r²SCAN gives Cu8Ni2RhRu (space group I4/mmm) (remark: doubtful: it includes the strain energy of another functional's geometry) an energy of mixing from RhNiCu4 and RuNiCu4 in the P4/mmm structure of 3.107 meV/atom.